Computed values

Compound, Symmetry, System, Theory, Remark, Result
rock-salt SrO with 2 Ba for Sr in 16 formula units, -, "one quasi-random cell, stress-free", HSE06 on r²SCAN+rVV10 geometries, not checked against measurements, E − E(0.875 rock-salt SrO + 0.125 rock-salt BaO) 26.1 meV per formula unit
Ru2Al3, I4/mmm, "Ar trapped at a vacancy of Al, the lowest of the inequivalent Al sites, Ar next to 5 Ru and 9 Al, including the vacancy's formation, Ar taken from Ar gas, removed Al referred to the pure element", r²SCAN+rVV10 on rescaled r²SCAN geometries, not checked against measurements, energy of solution ΔE_sol (ZPE not included) 8.82 eV; E_sol incl. r2SCAN ZPE 8.85 eV
cubic Y2O3, Ia-3, "Cu on Y's site, on the Y site with 6 O neighbours at a mean 2.28 Å, net spin 2 μB at charge 0 and 1 μB at charge -1, in a metastable form at charge 0", HSE06 + one-dimensional multiphonon theory, "the carrier changes its orbital on the way; the host also self-traps holes; from an extrapolated curve; near or past the s-wave limit, so it only shows fast capture; such values missed their lab check badly, and real capture can be far faster", "hole capture cross-section σ_p at 300 K via direct multiphonon emission, defect charge q = -1 before capture 3e-14 cm²; hole capture cross-section σ_p at 150 K via direct multiphonon emission, defect charge q = -1 before capture 6.3e-14 cm²; hole capture cross-section σ_p at 450 K via direct multiphonon emission, defect charge q = -1 before capture 1.9e-14 cm²; nonradiative hole capture coefficient at 300 K, direct multiphonon emission, for a centre initially in charge state -1 2.1e-07 cm³/s; local Arrhenius activation energy of the cross-section for capturing a hole at charge -1, near 300 K -0.03 eV"
O interstitial in amorphous In-Ga-Zn-O (In:Ga:Zn = 1:3:2), -, "at a site where it rests at charge 0 as a peroxide ion, with O bonded to Ga at 1.88 Å, Zn at 2.05 Å, and O bonded to Zn at 2.13 Å, In at 2.21 Å", DD-PBE0, "a learned potential made the glass; not checked against measurements, and a related check on crystals missed; a single hole may be bound too weakly; one site in one model; includes a lasting rearrangement of the glass", (0/−) thermodynamic transition level below the conduction band edge 1.15 eV; (−/2−) thermodynamic transition level below the conduction band edge 2.03 eV; (0/−) thermodynamic transition level above the valence band edge 2.81 eV; (−/2−) thermodynamic transition level above the valence band edge 1.93 eV
CH₃CH₂OH on Ru(0001) with 2.0 preadsorbed CH₂CHCHCH₂ per nm², -, 1.02 nm² cell, rev-vdW-DF2, this method missed its lab check on clean surfaces; it binds differently on the clean surface, "change in adsorbate binding energy from the clean surface (positive = weakened, negative = strengthened) 0.20 eV"
cubic calcium difluoride, Fm-3m, "vacant Ca site (VCa), net spin 1 μB at charge +1 and 0 μB at charge 0", HISS, such values missed their lab check, vertical emission energy for radiative electron capture at charge state +1 4.99 eV; optical ionization energy (vertical) for hole detrapping from charge +1 5.61 eV
interstitial H near the interface of amorphous Al2O3 on amorphous SiO2, -, "4.7 Å into the amorphous SiO2 from interface 1, bonded to 1 O at charge +1, bonded to 1 Si at charge -1", HSE06 hybrid DFT, one site in one model, "net spin magnetic moment in charge state +1 0.00 μB; d_min of the H atom (bond to O, q = +1) 0.967 Å; intrinsic atomic orbital (IAO) partial charge of H in charge state +1 0.41 e"
V_O–H complex near the a-Al₂O₃/a-In₃GaZn₂O₈ interface, -, 5.2 Å into the amorphous Al2O3 from interface 1, HSE06 hybrid DFT, one site in one model; the defect moves or rebonds away from this site; a lower state of another sort isn't counted; a lower structure may be missing; the passivant doesn't stay bonded at the defect; includes a wider rearrangement of the stack; not checked against measurements, "detachment energy of hydrogen as a free atom when the Fermi level lies at midgap of amorphous In₃GaZn₂O₈ 4.31 eV; binding energy of H relative to a free H atom (positive if bound), Fermi level at the CBM of amorphous In₃GaZn₂O₈ 3.18 eV"
amorphous In-Ga-Zn-O (In:Ga:Zn = 2:3:1), -, "O atom (neighbours Zn at 2.01 Å (which has 3 O), In at 2.12 Å (5 O), In at 2.15 Å (6 O), In at 2.30 Å (6 O); 2.71 Å from the defect) at an O vacancy (charge 0; the missing O was bonded to 2 In, 1 Ga and 1 Zn; nearest metals Zn at 1.6 Å, Ga at 1.7 Å, In at 2.4 Å, In at 2.6 Å and In at 3.5 Å), 1 eV broadening, energy scale calibrated to ZnO's measured peak", r²SCAN with half a core hole, not checked against measurements; a learned potential made the glass, "maximum cross-section σ_max of the 1st of 3 O K-edge absorption peaks 1.22 Mb; O K-edge XANES peak height (absolute cross section, 2nd of 3 peaks) 0.93 Mb; maximum cross-section of the 3rd of 3 peaks in the O K-edge absorption spectrum 0.47 Mb"
clean (10-10) face of GaN, -, "reaction GeH4(g) → GeH3* + H* (dissociative adsorption; GeH3 goes to the N atom and H to the Ga atom) at two top atoms that face each other across a trough (bare Ga and bare N), 1.32 nm² cell", ωB97M-V//r²SCAN+rVV10, r2SCAN+rVV10 missed its lab check on barriers, E_a (relative to the adsorbed state) 0.39 eV; apparent activation energy (TS relative to the separated reactants) -0.08 eV; reverse reaction barrier 1.36 eV
a-In₂O₃, -, "O atom (bonded to 4 In; 3.32 Å from the defect) at interstitial H (charge +1; as a hydroxyl; nearest metals In at 2.6 Å, In at 2.6 Å, In at 2.6 Å, In at 2.7 Å and In at 2.8 Å)", r2SCAN meta-GGA, "not checked against measurements; a learned potential made the glass; without the cell's charged background, about 0.2 eV higher per unit of positive charge; with the core hole its sign may differ", O 1s XPS binding energy shift (initial-state approximation) referenced to the mean of all O sites in the defect-free film 0.44 eV; defect-induced initial-state shift in the O 1s binding energy of the same atom 0.33 eV
cubic AlMo₃, Pm-3n, "vacancy-assisted Pd migration, on Mo's site, paired with a vacancy of Mo", r2SCAN meta-GGA, not checked against measurements, solute–vacancy binding energy (positive = attractive) 1.00 eV
HI* dissociation into H* and I* on Cl-covered Ir(111) (7.8 Cl atoms nm⁻²), -, 1.03 nm² cell, r²SCAN+rVV10//rev-vdW-DF2, the same calculation in rev-vdW-DF2 missed its lab check on clean surfaces' barriers; the search may have missed a lower arrangement of the layer; any barrier to entering the layer is left out, transition-state energy relative to the gas-phase reactant -0.20 eV
MoSi2, I4/mmm, "Sb on Si's site, rich limits set by the pure elements or spontaneous vacancies, ignoring other compounds", optB86b-vdW on r²SCAN geometries, not checked against measurements; may not be converged with the cell's size, "Sb impurity formation energy in the Mo-rich limit, referenced to bulk Sb 1.46 eV; Sb impurity formation energy in the Si-rich limit, referenced to bulk Sb 2.15 eV"
rhombohedral antimony tritelluride, R-3m, interstitial Cr (Crᵢ), HSE06 hybrid DFT, an unsure finite-size correction; a lower state may be missing; a charge may not be stable; this method missed its lab check on levels, zero-phonon transition energy for electron capture by the q = +2 defect 0.31 eV; Franck-Condon shift d_FC for capture of an electron by a center of charge +2 0.09 eV; photoluminescence peak energy for radiative recombination of a conduction-band electron with the defect in charge state +2 0.22 eV; emission linewidth at 300 K for electron capture by the +2 charge state 0.16 eV
H–Si(100)(2×1) with one Si–H bond per dimer atom, -, "band of the scissor of CH2 bonded to C and N (mixed with the antisymmetric deformation of CH3 bonded to C; antisymmetric deformation of CH3 bonded to N; 2 modes per cell) at the reacting site after the step Si-H* + Hf(NEtMe)4 → Si-Hf(NEtMe)3* + HNEtMe, 1.2 nm² cell", rev-vdW-DF2, not checked against measurements; the product may have lower forms, out-of-plane IR intensity per cell 1.9 km/mol